Simulation summary

CsRbPtH2 in R3m | DFT-PBEsol | V/N: 29.0 Å^3/atom
Ba3CaBiTe2Br in Immm, #71 | DFT-HSE06 | V/N: 41.0 Å^3/atom